Computed values

When a sheet of ZnIn2S4 (+3% uniaxial strain along a shortest lattice vector, other dimensions held) is calculated with DFT (PBE) (remark: doubtful), the workfunction is 6.71 eV.
We ran DFT-LDA on a nanosheet of S2 Se2 Sn1 Zr1 (+2% biaxial strain in its plane) and found that its workfunction is 6.47 eV.
We ran HSE03 on a sheet of Sn2Pt2S4Te3Se (remark: doubtful: the step to a band edge, which was taken from another method's bands, may not hold here) and found that its workfunction is 4.92 eV.
When a nanosheet of Mo1 Pt1 Se2 Te2 is calculated with HSE06 hybrid DFT (remark: doubtful: this k-mesh is coarse for a metal), the workfunction is 4.44 eV.
When a nanosheet of Co1 Mo1 S2 Se2 (+1.5% uniaxial strain in its plane, at right angles to a shortest lattice vector) is calculated with DFT (PBEsol), the workfunction is 4.98 eV.
We ran DFT (PBE) on a nanosheet of ordered FeS0.5Se0.5 (+3% uniaxial strain along a shortest lattice vector) (remark: doubtful: the k-mesh, or the interpolation on it, may be too coarse) and found that its workfunction is 4.57 eV.
We ran WC on a nanosheet of ordered W0.5Mo0.5Te2 and found that its workfunction is 4.46 eV.
When a nanosheet of Nb1 Te4 W1 (+4% biaxial strain in its plane) is calculated with DFT-LDA, the workfunction is 5.27 eV.
When a nanosheet of Cr1 Sn2 Te6 W1 (on the lattice of Ge2CrWTe6) is calculated with DFT (PBEsol), the workfunction is 4.45 eV.
When a nanosheet of Co1 Fe1 O4 (+4% biaxial strain in its plane) is calculated with r2SCAN meta-GGA (remark: doubtful), the workfunction is 7.47 eV.
We ran DFT (PBEsol) on a nanosheet of Mo1 Re1 S2 Se2 (-0.8% biaxial strain in its plane) (remark: doubtful) and found that its workfunction is 4.38 eV.
We ran PBE+D3(BJ) on a nanosheet of Ge1 Pb1 S2 Se2 (remark: doubtful) and found that its workfunction is 5.61 eV.